Q: What does DFT (PBEsol) give for Hf₇TiZn₂Ge₂C₄ [Aem2] (far pair)?
A: The DOS near EF (about ±0.4 eV) is 0.449 states/eV per atom and the pair binding energy (negative = bound) is 0.032 eV.